Relaxed structures from a DFT study of Sb at the Σ13 (510)[001] symmetric tilt grain boundary in bcc Mo

They can include metastable forms and reference structures, such as a clean host or a free molecule. Learned potentials proposed many of the starting structures, and made any amorphous part.

A periodic cell (125 Mo and 1 Sb atoms), relaxed in r2SCAN with the first 18 atoms held:
126
Lattice="4.7262 8.0329 0 -4.7262 8.0329 0 0 0 26.3832" pbc="T T T"
Mo -3.151 6.823 0
Mo 0 6.823 0
Mo 3.151 6.823 0
Mo -3.151 9.971 0
Mo 0 9.97 0
Mo 3.151 9.97 0
Mo 0 3.778 1.269
Mo -1.575 11.81 1.269
Mo 1.575 11.81 1.269
Mo 0 0.577 1.606
Mo -1.575 8.61 1.606
Mo 1.575 8.61 1.606
Mo 0 0.577 24.777
Mo -1.575 8.61 24.777
Mo 1.575 8.61 24.777
Mo 0 3.778 25.114
Mo -1.575 11.81 25.114
Mo 1.575 11.81 25.114
Mo -1.576 5.631 2.183
Mo 1.575 5.631 2.184
Mo -0.001 13.664 2.185
Mo -3.151 10.491 2.968
Mo -0.001 10.492 2.971
Mo 3.15 10.493 2.971
Mo -3.151 7.408 3.445
Mo 0 7.408 3.442
Mo 3.15 7.409 3.442
Mo -0.002 4.348 4.16
Mo -1.575 12.381 4.161
Mo 1.575 12.38 4.157
Mo -0.001 1.222 4.725
Mo -1.575 9.255 4.725
Mo 1.575 9.256 4.729
Mo -1.577 6.181 5.314
Mo 1.575 6.183 5.316
Mo 0 14.214 5.316
Mo -1.578 3.088 5.979
Mo 1.574 3.086 5.967
Mo -0.001 11.12 5.979
Mo -3.152 8.035 6.581
Mo -0.001 8.032 6.575
Mo 3.149 8.033 6.575
Mo -0.002 4.952 7.19
Mo -1.577 12.985 7.189
Mo 1.574 12.984 7.182
Mo -0.007 1.852 7.818
Mo -1.573 9.885 7.817
Mo 1.573 9.885 7.845
Mo -1.574 6.801 8.421
Mo 1.573 6.81 8.437
Mo -0.006 14.834 8.422
Mo -1.577 3.687 9.012
Mo 1.573 3.681 8.98
Mo -0.002 11.72 9.01
Mo -3.154 8.636 9.678
Mo 0.004 8.653 9.704
Mo 3.141 8.654 9.704
Mo -3.154 5.56 10.202
Mo -0.003 5.582 10.21
Mo 3.145 5.583 10.209
Mo -0.023 2.421 10.892
Mo -1.563 10.454 10.89
Mo 1.57 10.43 10.986
Mo -1.556 7.449 11.537
Mo -0.02 15.482 11.538
Mo 1.575 7.461 11.592
Mo -1.594 4.249 11.932
Mo 1.567 4.286 11.891
Mo -0.001 12.282 11.928
Mo -3.149 6.134 13.192
Mo -0.006 6.082 13.192
Mo 3.161 6.08 13.192
Mo 0.004 9.241 13.191
Mo 3.148 9.237 13.195
Sb -3.147 9.443 13.192
Mo -1.572 4.25 14.456
Mo 1.586 4.285 14.494
Mo 0.021 12.283 14.454
Mo -1.55 7.451 14.846
Mo 1.581 7.461 14.792
Mo -0.014 15.482 14.846
Mo 1.584 10.43 15.398
Mo -0.01 2.42 15.492
Mo -1.549 10.455 15.494
Mo -3.144 5.559 16.182
Mo 0.008 5.582 16.174
Mo 3.156 5.582 16.175
Mo -3.145 8.636 16.705
Mo 0.012 8.653 16.68
Mo 3.149 8.653 16.68
Mo -1.569 3.688 17.374
Mo 1.581 3.682 17.404
Mo 0.006 11.72 17.375
Mo 1.581 6.811 17.948
Mo -1.567 6.803 17.963
Mo 0.002 14.835 17.963
Mo 1.58 9.886 18.539
Mo 0 1.853 18.566
Mo -1.567 9.886 18.567
Mo 0.004 4.952 19.194
Mo -1.571 12.985 19.194
Mo 1.579 12.985 19.2
Mo -3.147 8.035 19.803
Mo 0.005 8.032 19.808
Mo 3.155 8.032 19.809
Mo -1.571 3.088 20.405
Mo 1.58 3.086 20.417
Mo 0.005 11.121 20.405
Mo -1.571 6.181 21.07
Mo 1.58 6.183 21.068
Mo 0.005 14.214 21.069
Mo 0.003 1.221 21.658
Mo -1.571 9.254 21.658
Mo 1.579 9.255 21.654
Mo 0.003 4.348 22.223
Mo -1.572 12.381 22.222
Mo 1.578 12.381 22.226
Mo -3.148 7.409 22.939
Mo 0.003 7.409 22.942
Mo 3.153 7.41 22.942
Mo -3.149 10.492 23.416
Mo 0.002 10.493 23.412
Mo 3.153 10.493 23.413
Mo -1.574 5.631 24.202
Mo 1.577 5.631 24.2
Mo 0.001 13.664 24.2

A periodic cell (125 Mo and 1 Sb atoms), relaxed in r2SCAN with the first 18 atoms held:
126
Lattice="4.7262 8.0329 0 -4.7262 8.0329 0 0 0 26.3832" pbc="T T T"
Mo -3.151 6.823 0
Mo 0 6.823 0
Mo 3.151 6.823 0
Mo -3.151 9.971 0
Mo 0 9.97 0
Mo 3.151 9.97 0
Mo 0 3.778 1.269
Mo -1.575 11.81 1.269
Mo 1.575 11.81 1.269
Mo 0 0.577 1.606
Mo -1.575 8.61 1.606
Mo 1.575 8.61 1.606
Mo 0 0.577 24.777
Mo -1.575 8.61 24.777
Mo 1.575 8.61 24.777
Mo 0 3.778 25.114
Mo -1.575 11.81 25.114
Mo 1.575 11.81 25.114
Mo -1.576 5.631 2.186
Mo 1.575 5.63 2.188
Mo 0 13.663 2.184
Mo -3.152 10.494 2.973
Mo 0 10.494 2.972
Mo 3.15 10.495 2.973
Mo -3.151 7.411 3.447
Mo 0 7.411 3.45
Mo 3.151 7.412 3.447
Mo 0 4.351 4.162
Mo -1.575 12.383 4.167
Mo 1.576 12.384 4.168
Mo 0 1.232 4.739
Mo -1.575 9.26 4.73
Mo 1.575 9.26 4.73
Mo -1.575 6.185 5.324
Mo 1.575 6.185 5.324
Mo 0 14.219 5.315
Mo -1.578 3.091 5.977
Mo 1.577 3.091 5.976
Mo -0.001 11.123 5.987
Mo -3.151 8.03 6.573
Mo -0.001 8.04 6.583
Mo 3.149 8.029 6.573
Mo -0.001 4.954 7.19
Mo -1.578 12.98 7.195
Mo 1.576 12.982 7.195
Mo -0.002 1.863 7.834
Mo -1.574 9.891 7.842
Mo 1.57 9.892 7.842
Mo -1.572 6.819 8.43
Mo 1.569 6.82 8.43
Mo -0.001 14.836 8.424
Mo -1.583 3.702 9.004
Mo 1.579 3.703 9.004
Mo -0.002 11.724 9.016
Mo -3.121 8.621 9.658
Mo 3.118 8.621 9.657
Mo -0.002 8.664 9.732
Mo -3.156 5.584 10.213
Mo -0.004 5.617 10.189
Mo 3.149 5.584 10.213
Mo -1.584 10.454 10.981
Mo 1.573 10.453 10.981
Sb -0.004 2.25 11.209
Mo -1.574 7.476 11.591
Mo 1.574 7.477 11.592
Mo 0.001 15.477 11.582
Mo -1.606 4.329 11.905
Mo 1.59 4.329 11.905
Mo -0.008 12.286 11.92
Mo -3.16 6.096 13.204
Mo 0.003 6.107 13.192
Mo 3.165 6.095 13.204
Mo 0.001 9.26 13.178
Mo -3.099 9.224 13.407
Mo 3.101 9.222 13.409
Mo -1.563 4.258 14.452
Mo 1.587 4.257 14.451
Mo 0.011 12.287 14.459
Mo -1.566 7.448 14.814
Mo 1.579 7.446 14.816
Mo 0.006 15.483 14.841
Mo 0.009 2.411 15.428
Mo -1.567 10.435 15.408
Mo 1.584 10.434 15.407
Mo -3.142 5.562 16.177
Mo 0.006 5.561 16.175
Mo 3.156 5.561 16.177
Mo -3.144 8.647 16.676
Mo 0.005 8.65 16.661
Mo 3.155 8.647 16.676
Mo -1.569 3.683 17.373
Mo 1.58 3.683 17.373
Mo 0.006 11.711 17.376
Mo -1.571 6.802 17.946
Mo 1.58 6.801 17.947
Mo 0.005 14.836 17.949
Mo 0.005 1.846 18.542
Mo -1.57 9.879 18.54
Mo 1.58 9.879 18.54
Mo 0.005 4.942 19.193
Mo -1.571 12.975 19.191
Mo 1.58 12.976 19.191
Mo -3.147 8.027 19.802
Mo 0.004 8.026 19.798
Mo 3.154 8.027 19.802
Mo -1.572 3.082 20.403
Mo 1.581 3.081 20.403
Mo 0.004 11.112 20.405
Mo -1.571 6.177 21.063
Mo 1.579 6.177 21.064
Mo 0.004 14.21 21.064
Mo 0.004 1.219 21.651
Mo -1.571 9.251 21.652
Mo 1.579 9.251 21.651
Mo 0.003 4.343 22.22
Mo -1.572 12.376 22.218
Mo 1.579 12.377 22.218
Mo -3.148 7.406 22.937
Mo 0.003 7.406 22.936
Mo 3.153 7.406 22.936
Mo -3.148 10.489 23.411
Mo 0.002 10.49 23.412
Mo 3.153 10.49 23.411
Mo -1.575 5.629 24.197
Mo 1.577 5.629 24.197
Mo 0.002 13.662 24.197

A periodic cell (125 Mo and 1 Sb atoms), relaxed in r2SCAN with the first 18 atoms held:
126
Lattice="4.7262 8.0329 0 -4.7262 8.0329 0 0 0 26.3832" pbc="T T T"
Mo -3.151 6.823 0
Mo 0 6.823 0
Mo 3.151 6.823 0
Mo -3.151 9.971 0
Mo 0 9.97 0
Mo 3.151 9.97 0
Mo 0 3.778 1.269
Mo -1.575 11.81 1.269
Mo 1.575 11.81 1.269
Mo 0 0.577 1.606
Mo -1.575 8.61 1.606
Mo 1.575 8.61 1.606
Mo 0 0.577 24.777
Mo -1.575 8.61 24.777
Mo 1.575 8.61 24.777
Mo 0 3.778 25.114
Mo -1.575 11.81 25.114
Mo 1.575 11.81 25.114
Mo -1.575 5.627 2.193
Mo 1.576 5.629 2.185
Mo -0.001 13.66 2.19
Mo -3.15 10.49 2.976
Mo 0.001 10.486 2.971
Mo 3.151 10.486 2.97
Mo -3.15 7.403 3.438
Mo 0.001 7.402 3.447
Mo 3.152 7.402 3.447
Mo 0.002 4.338 4.167
Mo -1.576 12.372 4.167
Mo 1.577 12.373 4.165
Mo 0.002 1.213 4.729
Mo -1.576 9.246 4.728
Mo 1.576 9.246 4.732
Mo -1.573 6.169 5.327
Mo 1.576 6.167 5.315
Mo 0 14.202 5.325
Mo -1.576 3.071 5.98
Mo 1.575 3.083 6
Mo -0.001 11.105 5.979
Mo -3.15 8.022 6.573
Mo -0.001 8.016 6.584
Mo 3.152 8.017 6.583
Mo 0.002 4.933 7.197
Mo -1.577 12.966 7.197
Mo 1.576 12.965 7.198
Mo -0.002 1.825 7.824
Mo -1.574 9.858 7.824
Mo 1.575 9.87 7.842
Mo -1.582 6.79 8.435
Mo 1.576 6.787 8.426
Mo 0.007 14.823 8.434
Mo -1.58 3.671 9.006
Mo 0.004 11.704 9.004
Mo 1.575 3.664 9.058
Mo -3.151 8.615 9.703
Mo 0.009 8.632 9.702
Mo 3.141 8.633 9.701
Mo -3.153 5.536 10.221
Mo -0.028 5.586 10.207
Mo 3.174 5.589 10.204
Mo -0.058 2.318 10.888
Mo -1.519 10.351 10.887
Mo 1.572 10.396 10.975
Mo -1.588 7.451 11.577
Mo 1.577 7.454 11.563
Mo 0.015 15.486 11.578
Mo -1.605 4.195 11.935
Mo 0.019 12.234 11.93
Sb 1.575 4.17 11.962
Mo -3.149 6.099 13.191
Mo -0.018 6.141 13.194
Mo 3.174 6.144 13.194
Mo -3.15 9.222 13.263
Mo 0 9.292 13.253
Mo 3.151 9.293 13.256
Mo -1.563 4.289 14.466
Mo 0.002 12.32 14.463
Mo 1.58 4.304 14.553
Mo -1.578 7.483 14.798
Mo 1.58 7.489 14.799
Mo 0.013 15.515 14.799
Mo 0.003 2.431 15.416
Mo -1.568 10.465 15.414
Mo 1.581 10.469 15.394
Mo -3.147 5.601 16.174
Mo 0.008 5.595 16.186
Mo 3.151 5.595 16.185
Mo -3.147 8.686 16.674
Mo 0.005 8.675 16.653
Mo 3.153 8.675 16.654
Mo -1.572 3.706 17.375
Mo 1.579 3.708 17.41
Mo 0.004 11.739 17.375
Mo -1.574 6.832 17.945
Mo 1.578 6.832 17.943
Mo 0.004 14.864 17.944
Mo 0.003 1.866 18.539
Mo -1.572 9.899 18.539
Mo 1.579 9.901 18.534
Mo 0 4.965 19.196
Mo -1.571 12.998 19.195
Mo 1.578 12.996 19.19
Mo -3.148 8.044 19.799
Mo 0.003 8.048 19.798
Mo 3.153 8.048 19.799
Mo -1.573 3.099 20.404
Mo 1.579 3.095 20.413
Mo 0.005 11.132 20.404
Mo -1.573 6.194 21.063
Mo 1.579 6.194 21.061
Mo 0.004 14.226 21.062
Mo -1.571 9.266 21.65
Mo 1.578 9.266 21.649
Mo 0.002 1.232 21.65
Mo 0.001 4.356 22.221
Mo -1.573 12.388 22.22
Mo 1.577 12.388 22.217
Mo -3.149 7.415 22.933
Mo 0.002 7.415 22.936
Mo 3.152 7.416 22.935
Mo -3.149 10.497 23.413
Mo 0.002 10.498 23.411
Mo 3.152 10.497 23.411
Mo -1.575 5.632 24.196
Mo 1.577 5.633 24.196
Mo 0.001 13.665 24.194

A periodic cell (125 Mo and 1 Sb atoms), relaxed in r2SCAN with the first 18 atoms held:
126
Lattice="4.7262 8.0329 0 -4.7262 8.0329 0 0 0 26.3832" pbc="T T T"
Mo -3.151 6.823 0
Mo 0 6.823 0
Mo 3.151 6.823 0
Mo -3.151 9.971 0
Mo 0 9.97 0
Mo 3.151 9.97 0
Mo 0 3.778 1.269
Mo -1.575 11.81 1.269
Mo 1.575 11.81 1.269
Mo 0 0.577 1.606
Mo -1.575 8.61 1.606
Mo 1.575 8.61 1.606
Mo 0 0.577 24.777
Mo -1.575 8.61 24.777
Mo 1.575 8.61 24.777
Mo 0 3.778 25.114
Mo -1.575 11.81 25.114
Mo 1.575 11.81 25.114
Mo -1.576 5.631 2.182
Mo 1.575 5.63 2.187
Mo 0.001 13.664 2.183
Mo -3.151 10.492 2.967
Mo -0.001 10.492 2.974
Mo 3.151 10.493 2.973
Mo -3.151 7.407 3.447
Mo 0 7.407 3.445
Mo 3.15 7.407 3.445
Mo 0 4.346 4.163
Mo -1.577 12.378 4.163
Mo 1.574 12.38 4.164
Mo -0.001 1.222 4.733
Mo -1.576 9.256 4.734
Mo 1.574 9.256 4.723
Mo -1.577 6.179 5.318
Mo 1.574 6.187 5.324
Mo -0.001 14.211 5.317
Mo -1.578 3.086 5.985
Mo 1.573 3.092 5.974
Mo -0.002 11.118 5.985
Mo -3.153 8.031 6.584
Mo -0.003 8.027 6.568
Mo 3.15 8.028 6.568
Mo -0.005 4.941 7.187
Mo -1.575 12.975 7.186
Mo 1.573 12.979 7.198
Mo 0.005 1.853 7.842
Mo -1.586 9.887 7.843
Mo 1.572 9.878 7.82
Mo -1.587 6.803 8.432
Mo 1.572 6.782 8.429
Mo 0.006 14.835 8.431
Mo -1.577 3.7 9.018
Mo 1.573 3.679 9.01
Mo -0.005 11.732 9.018
Mo -0.037 8.672 9.639
Mo 3.181 8.673 9.638
Mo -3.154 8.645 9.716
Mo -3.155 5.551 10.224
Mo -0.022 5.562 10.195
Mo 3.162 5.562 10.195
Mo 0.001 2.396 10.978
Mo -1.588 10.428 10.977
Mo 1.569 10.444 10.973
Mo -1.58 7.455 11.58
Mo 0.003 15.489 11.579
Sb 1.575 7.654 11.669
Mo -1.569 4.227 11.941
Mo 1.568 4.245 11.892
Mo -0.025 12.261 11.939
Mo -3.149 6.104 13.19
Mo -0.027 6.087 13.225
Mo 3.181 6.086 13.225
Mo -3.151 9.274 13.174
Mo -0.054 9.355 13.407
Mo 3.206 9.357 13.407
Mo 1.584 4.265 14.44
Mo -1.587 4.279 14.482
Mo 0.035 12.314 14.48
Mo -1.579 7.462 14.816
Mo 1.58 7.465 14.834
Mo 0.015 15.494 14.816
Mo 0.007 2.426 15.408
Mo -1.568 10.46 15.407
Mo 1.583 10.457 15.44
Mo -3.146 5.592 16.19
Mo 0.004 5.572 16.183
Mo 3.158 5.572 16.182
Mo -3.145 8.666 16.661
Mo 0.004 8.663 16.677
Mo 3.158 8.662 16.677
Mo -1.568 3.699 17.387
Mo 1.58 3.696 17.374
Mo 0.003 11.732 17.386
Mo 1.579 6.818 17.94
Mo -1.57 6.818 17.951
Mo 0.003 14.851 17.951
Mo 0.004 1.858 18.54
Mo -1.572 9.892 18.54
Mo 1.579 9.891 18.55
Mo 0.006 4.955 19.194
Mo -1.573 12.988 19.194
Mo 1.58 12.988 19.199
Mo -3.147 8.04 19.799
Mo 0.004 8.038 19.803
Mo 3.154 8.037 19.803
Mo -1.57 3.09 20.409
Mo 1.579 3.09 20.408
Mo 0.004 11.123 20.409
Mo -1.572 6.186 21.066
Mo 1.579 6.186 21.063
Mo 0.004 14.218 21.066
Mo 0.004 1.226 21.652
Mo -1.573 9.26 21.653
Mo 1.579 9.259 21.654
Mo 0.003 4.351 22.22
Mo -1.573 12.383 22.219
Mo 1.578 12.384 22.222
Mo -3.148 7.412 22.937
Mo 0.002 7.41 22.937
Mo 3.153 7.411 22.937
Mo -3.149 10.495 23.413
Mo 0.001 10.494 23.412
Mo 3.153 10.494 23.413
Mo -1.574 5.631 24.198
Mo 1.577 5.631 24.195
Mo 0.001 13.664 24.197

A periodic cell (125 Mo and 1 Sb atoms), relaxed in r2SCAN with the first 18 atoms held:
126
Lattice="4.7262 8.0329 0 -4.7262 8.0329 0 0 0 26.3832" pbc="T T T"
Mo -3.151 6.823 0
Mo 0 6.823 0
Mo 3.151 6.823 0
Mo -3.151 9.971 0
Mo 0 9.97 0
Mo 3.151 9.97 0
Mo 0 3.778 1.269
Mo -1.575 11.81 1.269
Mo 1.575 11.81 1.269
Mo 0 0.577 1.606
Mo -1.575 8.61 1.606
Mo 1.575 8.61 1.606
Mo 0 0.577 24.777
Mo -1.575 8.61 24.777
Mo 1.575 8.61 24.777
Mo 0 3.778 25.114
Mo -1.575 11.81 25.114
Mo 1.575 11.81 25.114
Mo -1.575 5.63 2.193
Mo 1.575 5.63 2.193
Mo 0 13.663 2.191
Mo -3.152 10.493 2.976
Mo -0.001 10.494 2.975
Mo 3.151 10.493 2.975
Mo 0 7.409 3.449
Mo -3.151 7.41 3.453
Mo 3.15 7.41 3.453
Mo -0.001 4.348 4.173
Mo -1.577 12.381 4.167
Mo 1.574 12.38 4.166
Mo -0.001 1.223 4.732
Mo -1.576 9.257 4.737
Mo 1.575 9.257 4.737
Mo -1.576 6.182 5.329
Mo 1.572 6.181 5.329
Mo -0.001 14.215 5.325
Mo -1.576 3.086 5.989
Mo 1.571 3.085 5.989
Mo -0.002 11.119 5.985
Mo -3.151 8.033 6.594
Mo -0.003 8.031 6.585
Mo 3.147 8.033 6.594
Mo -0.002 4.958 7.219
Mo -1.58 12.981 7.195
Mo 1.575 12.981 7.195
Mo -0.004 1.856 7.843
Mo 1.572 9.883 7.85
Mo -1.579 9.883 7.851
Mo -1.574 6.808 8.446
Mo 1.568 6.808 8.446
Mo -0.003 14.841 8.445
Mo -1.581 3.69 9.018
Mo 1.573 3.69 9.018
Mo -0.004 11.725 9.014
Mo -3.162 8.661 9.723
Mo -0.004 8.651 9.709
Mo 3.155 8.663 9.722
Mo -3.165 5.572 10.207
Mo 3.154 5.573 10.206
Mo -0.005 5.564 10.26
Mo -0.006 2.385 10.981
Mo -1.577 10.438 10.963
Mo 1.563 10.439 10.961
Mo -1.62 7.505 11.555
Mo 1.618 7.506 11.554
Mo -0.001 15.487 11.58
Mo -1.625 4.206 11.915
Mo 1.608 4.206 11.913
Mo -0.01 12.268 11.922
Mo -3.181 6.082 13.192
Sb 0.001 6.077 13.192
Mo 3.182 6.083 13.192
Mo -3.16 9.247 13.194
Mo 3.16 9.248 13.189
Mo 0.001 9.281 13.186
Mo -1.608 4.205 14.472
Mo 1.625 4.207 14.471
Mo 0.011 12.265 14.46
Mo -1.614 7.505 14.83
Mo 1.623 7.507 14.827
Mo 0.005 15.486 14.804
Mo 0.007 2.384 15.402
Mo -1.564 10.438 15.419
Mo 1.577 10.437 15.422
Mo 0.006 5.563 16.124
Mo -3.155 5.571 16.177
Mo 3.165 5.571 16.177
Mo 0.004 8.65 16.675
Mo -3.154 8.661 16.66
Mo 3.163 8.66 16.662
Mo -1.573 3.689 17.366
Mo 1.581 3.69 17.366
Mo 0.005 11.725 17.369
Mo -1.567 6.808 17.938
Mo 1.575 6.809 17.937
Mo 0.004 14.842 17.939
Mo 0.003 1.857 18.54
Mo -1.572 9.883 18.532
Mo 1.579 9.884 18.533
Mo 0.003 4.958 19.164
Mo -1.575 12.981 19.188
Mo 1.581 12.981 19.188
Mo -3.145 8.032 19.79
Mo 0.004 8.031 19.798
Mo 3.153 8.032 19.79
Mo -1.57 3.085 20.395
Mo 1.578 3.084 20.395
Mo 0.003 11.118 20.399
Mo -1.571 6.181 21.055
Mo 1.577 6.18 21.054
Mo 0.003 14.215 21.059
Mo -1.573 9.256 21.646
Mo 1.579 9.255 21.646
Mo 0.003 1.222 21.651
Mo 0.003 4.348 22.21
Mo -1.573 12.381 22.217
Mo 1.578 12.38 22.217
Mo -3.148 7.41 22.931
Mo 0.002 7.41 22.935
Mo 3.152 7.41 22.931
Mo -3.15 10.493 23.408
Mo 0.002 10.494 23.408
Mo 3.154 10.494 23.408
Mo -1.574 5.63 24.191
Mo 1.577 5.63 24.19
Mo 0.001 13.664 24.194

A periodic cell (125 Mo and 1 Sb atoms), relaxed in r2SCAN with the first 18 atoms held:
126
Lattice="4.7262 8.0329 0 -4.7262 8.0329 0 0 0 26.3832" pbc="T T T"
Mo -3.151 6.823 0
Mo 0 6.823 0
Mo 3.151 6.823 0
Mo -3.151 9.971 0
Mo 0 9.97 0
Mo 3.151 9.97 0
Mo 0 3.778 1.269
Mo -1.575 11.81 1.269
Mo 1.575 11.81 1.269
Mo 0 0.577 1.606
Mo -1.575 8.61 1.606
Mo 1.575 8.61 1.606
Mo 0 0.577 24.777
Mo -1.575 8.61 24.777
Mo 1.575 8.61 24.777
Mo 0 3.778 25.114
Mo -1.575 11.81 25.114
Mo 1.575 11.81 25.114
Mo -1.576 5.63 2.195
Mo 1.574 5.63 2.195
Mo -0.001 13.665 2.19
Mo -3.154 10.493 2.976
Mo -0.001 10.494 2.975
Mo 3.151 10.493 2.976
Mo -0.001 7.409 3.444
Mo -3.15 7.411 3.455
Mo 3.149 7.411 3.455
Mo -0.002 4.356 4.178
Mo -1.579 12.381 4.168
Mo 1.576 12.381 4.169
Mo -0.002 1.234 4.729
Mo -1.577 9.26 4.74
Mo 1.574 9.26 4.74
Mo -1.576 6.183 5.322
Mo 1.572 6.183 5.322
Mo -0.002 14.217 5.328
Mo -1.58 3.085 5.987
Mo 1.573 3.085 5.987
Mo -0.004 11.121 5.99
Mo -3.162 8.039 6.591
Mo -0.003 8.031 6.57
Mo 3.155 8.038 6.591
Mo -0.003 4.942 7.217
Mo -1.572 12.983 7.196
Mo 1.565 12.984 7.196
Mo -0.005 1.838 7.854
Mo -1.578 9.893 7.852
Mo 1.569 9.893 7.851
Mo -1.621 6.844 8.395
Mo 1.61 6.844 8.396
Mo -0.005 14.837 8.444
Mo -1.608 3.654 9.012
Mo 1.598 3.655 9.013
Mo -0.005 11.711 9.02
Mo -0.005 8.644 9.73
Mo -3.165 8.65 9.725
Mo 3.155 8.65 9.726
Mo -3.174 5.564 10.224
Mo 3.161 5.565 10.224
Sb -0.008 5.638 10.255
Mo -0.009 2.373 10.977
Mo -1.575 10.419 10.993
Mo 1.558 10.418 10.994
Mo -1.617 7.512 11.639
Mo 1.612 7.51 11.638
Mo -0.002 15.5 11.593
Mo -0.014 12.259 11.934
Mo -1.615 4.174 11.956
Mo 1.59 4.173 11.956
Mo -3.158 6.083 13.2
Mo 0.002 6.063 13.174
Mo 3.161 6.082 13.2
Mo -3.144 9.24 13.221
Mo 3.146 9.237 13.224
Mo 0 9.245 13.263
Mo -1.564 4.243 14.469
Mo 1.592 4.241 14.468
Mo 0.015 12.281 14.463
Mo -1.564 7.429 14.813
Mo 1.578 7.429 14.813
Mo 0.006 15.48 14.806
Mo 0.011 2.394 15.406
Mo -1.562 10.422 15.399
Mo 1.584 10.422 15.399
Mo -3.143 5.563 16.174
Mo 0.008 5.569 16.169
Mo 3.159 5.563 16.174
Mo -3.143 8.644 16.652
Mo 0.006 8.644 16.654
Mo 3.156 8.644 16.652
Mo -1.568 3.678 17.372
Mo 1.581 3.678 17.371
Mo 0.007 11.707 17.37
Mo -1.569 6.8 17.941
Mo 1.581 6.799 17.941
Mo 0.006 14.833 17.939
Mo 0.005 1.842 18.532
Mo -1.57 9.874 18.529
Mo 1.58 9.874 18.529
Mo 0.005 4.94 19.185
Mo -1.57 12.972 19.187
Mo 1.581 12.972 19.187
Mo -3.146 8.024 19.793
Mo 0.005 8.025 19.794
Mo 3.155 8.024 19.792
Mo -1.57 3.077 20.399
Mo 1.58 3.077 20.399
Mo 0.005 11.111 20.399
Mo -1.57 6.175 21.058
Mo 1.58 6.174 21.058
Mo 0.005 14.208 21.058
Mo 0.004 1.217 21.647
Mo -1.571 9.25 21.646
Mo 1.579 9.25 21.646
Mo 0.004 4.342 22.215
Mo -1.572 12.375 22.215
Mo 1.579 12.375 22.216
Mo -3.148 7.406 22.932
Mo 0.003 7.407 22.933
Mo 3.153 7.406 22.931
Mo -3.149 10.489 23.409
Mo 0.002 10.49 23.409
Mo 3.153 10.489 23.409
Mo -1.574 5.629 24.192
Mo 1.577 5.628 24.192
Mo 0.001 13.662 24.192

A slab (126 Mo and 1 Sb atoms), relaxed in r2SCAN with the first 18 atoms held:
127
Lattice="4.7262 8.0329 0 -4.7262 8.0329 0 0 0 38.15" pbc="T T F"
Mo -0.001 0.581 16.855
Mo -1.576 8.614 16.855
Mo 1.574 8.614 16.855
Mo -0.001 3.778 17.191
Mo -1.576 11.811 17.191
Mo 1.574 11.811 17.191
Mo -3.152 6.834 18.464
Mo -0.001 6.834 18.464
Mo 3.15 6.834 18.464
Mo -3.152 9.975 18.459
Mo -0.001 9.975 18.459
Mo 3.15 9.975 18.459
Mo -0.001 3.777 19.731
Mo -1.576 11.81 19.731
Mo 1.574 11.81 19.731
Mo -0.001 0.579 20.065
Mo -1.576 8.612 20.065
Mo 1.574 8.612 20.065
Mo -1.577 4.216 6.505
Mo 1.573 4.217 6.505
Mo -0.002 12.249 6.505
Mo -1.577 7.394 7.108
Mo 1.574 7.392 7.108
Mo -0.003 15.427 7.108
Mo -0.002 2.525 7.527
Mo -1.577 10.558 7.527
Mo 1.573 10.558 7.527
Mo -3.153 5.576 8.118
Mo -0.002 5.576 8.118
Mo 3.149 5.576 8.118
Mo -3.153 8.631 8.733
Mo -0.002 8.631 8.733
Mo 3.149 8.631 8.733
Mo -1.577 3.688 9.407
Mo 1.573 3.688 9.407
Mo -0.002 11.721 9.407
Mo -1.577 6.792 10.054
Mo 1.574 6.792 10.054
Mo -0.002 14.825 10.054
Mo -0.002 1.838 10.616
Mo -1.577 9.871 10.616
Mo 1.574 9.871 10.616
Mo -0.002 4.945 11.225
Mo -1.577 12.978 11.225
Mo 1.574 12.978 11.225
Mo -3.152 8.027 11.87
Mo -0.002 8.027 11.87
Mo 3.149 8.027 11.87
Mo -1.577 3.086 12.464
Mo 1.574 3.086 12.464
Mo -0.002 11.119 12.464
Mo -1.577 6.179 13.14
Mo 1.574 6.179 13.14
Mo -0.001 14.212 13.14
Mo -0.001 1.226 13.719
Mo -1.577 9.259 13.719
Mo 1.574 9.259 13.719
Mo -0.001 4.348 14.279
Mo -1.577 12.381 14.279
Mo 1.574 12.381 14.279
Mo -3.152 7.411 15.007
Mo -0.001 7.411 15.007
Mo 3.15 7.411 15.007
Mo -3.152 10.495 15.479
Mo -0.001 10.495 15.479
Mo 3.149 10.495 15.478
Mo -1.577 5.631 16.269
Mo 1.574 5.631 16.269
Mo -0.001 13.664 16.269
Mo -1.576 5.63 20.656
Mo 1.574 5.63 20.656
Mo -0.001 13.663 20.658
Mo -3.152 10.497 21.437
Mo -0.001 10.497 21.437
Mo 3.15 10.497 21.437
Mo -3.152 7.41 21.91
Mo -0.001 7.409 21.909
Mo 3.15 7.41 21.91
Mo -0.001 4.347 22.641
Mo -1.577 12.38 22.639
Mo 1.575 12.38 22.639
Mo -0.001 1.227 23.199
Mo -1.577 9.259 23.198
Mo 1.575 9.259 23.198
Mo -1.576 6.182 23.791
Mo 1.574 6.182 23.791
Mo -0.001 14.216 23.792
Mo -1.574 3.093 24.465
Mo 1.572 3.093 24.465
Mo -0.001 11.126 24.462
Mo -3.151 8.029 25.037
Mo -0.001 8.027 25.035
Mo 3.149 8.029 25.037
Mo -0.001 4.945 25.682
Mo -1.578 12.977 25.677
Mo 1.576 12.977 25.677
Mo -0.001 1.859 26.312
Mo -1.577 9.887 26.305
Mo 1.575 9.887 26.305
Mo -1.577 6.797 26.909
Mo 1.575 6.797 26.909
Mo -0.001 14.84 26.909
Mo -0.001 11.736 27.534
Mo -1.583 3.706 27.554
Mo 1.581 3.706 27.554
Mo -0.001 8.643 28.107
Mo -3.145 8.654 28.123
Mo 3.143 8.654 28.123
Mo -3.165 5.549 28.724
Mo -0.001 5.536 28.743
Mo 3.162 5.549 28.724
Mo -0.001 2.45 29.444
Mo -1.559 10.478 29.435
Mo 1.557 10.478 29.435
Mo -1.561 7.402 30.027
Mo 1.558 7.402 30.027
Mo -0.001 15.466 30.024
Mo -1.631 4.382 30.631
Mo 1.63 4.382 30.631
Mo -0.001 12.438 30.588
Mo -0.001 9.144 31.077
Mo -3.15 9.287 31.103
Mo 3.147 9.287 31.103
Mo -3.151 6.153 31.634
Mo 3.15 6.152 31.634
Mo -0.001 6.067 31.691
Sb -0.001 3.117 32.548
